[r2SCAN] GeNi2Pd2Si (space group P4mm), 1/1 SL: E_form = -0.39 eV atom⁻¹
[r2SCAN] FeGe2La2Ru (space group P21/m), 2/2 SL: E_form = -0.54 eV atom⁻¹
[PBEsol] Co4Si4TiZr (space group Pmmn), 2/2 SL: E_form = -0.79 eV atom⁻¹
[PBEsol] Ir3Ru3V2 (space group R-3m), 2/2 SL: E_form = -0.30 eV atom⁻¹